{"compound": "In3AlSc2N6", "space_group": "P2/m", "method": "DFT (r2SCAN)", "mean nearest-neighbour (NN) distance of scandium for a coordination number of 6 [Å]": 2.252, "mean nearest-neighbour (NN) distance of aluminum for a coordination number of 6 [Å]": 2.148}